{"compound": "ZrV4W", "space_group": "F-43m", "system": "neutral vanadium-site vacancy (v_V), 24-atom cell", "method": "r²SCAN", "electronic density of states near the Fermi level (within about 0.4 eV) [states/eV per atom]": 1.128}
{"compound": "Ga3Al3N4As2", "space_group": "P3m1", "system": "substitutional Pb impurity at the Al site (Pb_Al) (next to 3 N), 1 in 9", "method": "TM", "electronic density of states near the Fermi level (within about 0.4 eV) [states/eV per atom]": 0.087}
{"compound": "Ir5Ge7", "space_group": "I4mm", "system": "Fe substituting for Ir (5-fold site), 1 in 15", "method": "r²SCAN+rVV10", "electronic density of states near the Fermi level (within about 0.4 eV) [states/eV per atom]": 0.399}
{"compound": "La3CoGa3Ge2", "space_group": "P31m", "system": "neutral interstitial Ga (Ga_i), 27-atom cell", "method": "r²SCAN", "electronic density of states near the Fermi level (within about 0.4 eV) [states/eV per atom]": 0.421, "spin polarization near the Fermi level [%]": -2.17, "net spin magnetization integrated over the cell [μ_B]": 2.722, "largest atomic spin magnetic moment [μ_B]": 1.105}
{"compound": "AgIn2", "space_group": "Fm-3m", "system": "neutral Ag-site vacancy (V_Ag), 24-atom cell", "method": "GGA-PBEsol", "remark": "doubtful", "electronic density of states near the Fermi level (within about 0.4 eV) [states/eV per atom]": 0.364}
{"compound": "Ca8RhAg2", "space_group": "C2/m", "method": "SOGGA", "electronic density of states near the Fermi level (within about 0.4 eV) [states/eV per atom]": 0.859}
{"compound": "SrPd6In6", "space_group": "C2/m", "system": "neutral In-site vacancy (V_In) (site 3 of 3), 26-atom cell", "method": "r²SCAN", "electronic density of states near the Fermi level (within about 0.4 eV) [states/eV per atom]": 0.473}
{"compound": "W3VS7Se", "space_group": "P3m1", "system": "neutral S vacancy (site 6 of 7), 36-atom cell", "method": "r²SCAN", "electronic density of states near the Fermi level (within about 0.4 eV) [states/eV per atom]": 0.129, "spin polarization near the Fermi level [%]": -43.00, "net spin magnetization integrated over the cell [μ_B]": 2.799, "largest atomic spin magnetic moment [μ_B]": 0.929}
{"compound": "SrLaIr2Ga2", "space_group": "P-3m1", "system": "Ru substituting for Ir, 1 in 8", "method": "r²SCAN+SOC", "electronic density of states near the Fermi level (within about 0.4 eV) [states/eV per atom]": 0.558}
{"compound": "PdNiGe", "space_group": "P4/nmm", "system": "Ag substituting for Ge, 1 in 8", "method": "GGA-PBEsol", "electronic density of states near the Fermi level (within about 0.4 eV) [states/eV per atom]": 0.367}
{"compound": "NbFeNiGa", "space_group": "I-4m2", "method": "GGA-PBEsol", "electronic density of states near the Fermi level (within about 0.4 eV) [states/eV per atom]": 0.694}
{"compound": "La2PdCu3", "space_group": "Fmmm", "system": "neutral Pd-on-La antisite (next to 8 Cu and 4 Pd), 36-atom cell", "method": "r²SCAN+SOC", "electronic density of states near the Fermi level (within about 0.4 eV) [states/eV per atom]": 0.557}
{"compound": "VPd2Ag", "space_group": "P4/mmm", "system": "substitutional Pt impurity at the Pd site (Pt_Pd), 1 in 16", "method": "MS-B86bl", "electronic density of states near the Fermi level (within about 0.4 eV) [states/eV per atom]": 0.834}
{"compound": "Ir3InB", "space_group": "R-3m", "system": "substitutional Tl impurity at the In site (Tl_In), 1 in 7", "method": "HSE", "electronic density of states near the Fermi level (within about 0.4 eV) [states/eV per atom]": 0.316}
{"compound": "TaW5As6", "space_group": "Amm2", "method": "r²SCAN", "electronic density of states near the Fermi level (within about 0.4 eV) [states/eV per atom]": 0.516, "ΔH_mix relative to WAs (Cmcm) and TaAs (Cmcm) [meV atom⁻¹]": 12.51}
{"compound": "Ti2WCu", "space_group": "P4/mmm", "method": "mBEEF", "electronic density of states near the Fermi level (within about 0.4 eV) [states/eV per atom]": 0.964}
{"compound": "Fe6BSi2", "space_group": "P31m", "system": "neutral Si-site vacancy (V_Si), 27-atom cell", "method": "GGA-PBEsol", "electronic density of states near the Fermi level (within about 0.4 eV) [states/eV per atom]": 0.730, "spin polarization near the Fermi level [%]": -22.87, "net spin magnetization integrated over the cell [μ_B]": 35.55, "largest atomic spin magnetic moment [μ_B]": 2.253}
{"compound": "CeNi2P2", "space_group": "I4/mmm", "system": "neutral Ce-site vacancy (V_Ce), 25-atom cell", "method": "HSE", "remark": "doubtful: the average over energy may be far from the value at the Fermi level itself, and can even change the other way", "electronic density of states near the Fermi level (within about 0.4 eV) [states/eV per atom]": 0.387}
{"compound": "hcp Ag", "space_group": "P63/mmc", "system": "Al substituting for Ag, 1 in 36", "method": "HSE", "remark": "doubtful", "electronic density of states near the Fermi level (within about 0.4 eV) [states/eV per atom]": 0.205}
{"compound": "V3InC2", "space_group": "P63/mmc", "method": "r²SCAN+SOC", "electronic density of states near the Fermi level (within about 0.4 eV) [states/eV per atom]": 0.610}
{"compound": "BaMgAg", "space_group": "Pnma", "system": "Li substituting for Mg, 1 in 8", "method": "WC", "electronic density of states near the Fermi level (within about 0.4 eV) [states/eV per atom]": 0.675}
{"compound": "Sr2Mg4InGe3", "space_group": "P-4m2", "system": "neutral Ge-site vacancy (V_Ge) (4-fold site), 30-atom cell", "method": "r²SCAN", "electronic density of states near the Fermi level (within about 0.4 eV) [states/eV per atom]": 0.253}
{"compound": "TiMo4", "space_group": "R-3m", "system": "substitutional Ag impurity at the Ti site (Ag_Ti), 1 in 7", "method": "r²SCAN+SOC", "electronic density of states near the Fermi level (within about 0.4 eV) [states/eV per atom]": 0.626}
{"compound": "Ti5Ga11", "space_group": "P4mm", "system": "substitutional Mo impurity at the Ti site (Mo_Ti) (site 1 of 5), 20% Mo", "method": "MS-PBEl", "electronic density of states near the Fermi level (within about 0.4 eV) [states/eV per atom]": 0.427, "spin polarization near the Fermi level [%]": 7.72, "net spin magnetization integrated over the cell [μ_B]": 0.834, "largest atomic spin magnetic moment [μ_B]": 0.793}